First-principles data

formula	case	theory	remark	result
amorphous form of Ga$_2$O$_3$	nearest metal to an H on metal at an O vacancy holding one H (charge -1; with two electrons trapped on metals)	LAK ΔSCF on r2SCAN geometries	not checked against measurements; a learned potential made the glass; without the cell's charged background, about 0.2 eV higher per unit of positive charge; some sites aren't minima in HSE06; some sites include a lasting rearrangement of the glass	mean shift in Ga 2p core-electron binding energy (ΔCEBE) across 24 sites where the atom is gallium, measured from that element's average in the defect-free film -0.27 eV; minimum Ga 2p core-level shift (CLS) across 24 Ga sites, referenced to the mean Ga binding energy in the defect-free film -0.85 eV; Ga 2p core-level binding energy shift relative to the Ga average in the defect-free film (maximum over 24 sites where the atom is Ga) 0.39 eV; Ga 2p core-level shift (CLS) from the mean Ga 2p binding energy of the defect-free film, averaged over the 7 sites with 3 O and 1 H nearest neighbours -0.25 eV; Ga 2p core-level shift (CLS) from the mean Ga 2p binding energy of the defect-free film, averaged over the 16 sites with 4 O and 1 H nearest neighbours -0.26 eV
I atom on the Al-terminated θ-CuAl$_2$(001) surface precovered with 21.9 Cu/nm²	surface cell area 1.46 nm²	rev-vdW-DF2	the surface itself rearranges; the layer rearranges into a lower form than its reference; the layer is metastable	smallest bond length between I of the adsorbate and Cu of the surface 2.60 angstrom